1. CaLa3Al2 [Pmc21]: DFT-r2SCAN atomic volume 30.6 Å^3/atom
2. BaMg<sub>6</sub>In<sub>2</sub> [No. 123]: DFT-r2SCAN Fermi-level DOS projected onto Ba 5d orbitals (per eV per Ba atom) 0.51, Fermi-level DOS projected onto In 5s orbitals (per eV per In atom) 0.073, Fermi-level DOS projected onto In 5p orbitals (per eV per In atom) 0.54
3. defect chalcopyrite manganese selenogallate: DFT-r2SCAN average net Bader charge per Mn atom 1.13 e, average net Bader charge per Ga atom 1.08 e, average net Bader charge per Se atom -0.82 e
4. CoNbTe2 [P21/c]: DFT-HSE06 theoretical VBM–CBM gap 0.08 eV